First-principles data

| Formula | Space group | Method | Magnetic moment [μ_B/atom] |
|---|---|---|---|
| BaAuAs | P63/mmc | DFT-PBE | 0.00 |